DFT results

| Formula | Space group | System | Functional | Calculated min. direct gap [eV] |
|---|---|---|---|---|
| Cu2CdSiS2Te2 | C2 | +2% uniaxial strain along [001], other dimensions held | DFT-LDA | 0.530 |
| ordered ZrS₁.₂₅Se₀.₇₅ | Cm | - | HISS+SOC | 1.328 |
| IrSnS | P21/c | - | HSE12 | 1.715 |
| In₃BSb₄ | I4̄2m | - | PBE0-1/3 | 1.592 |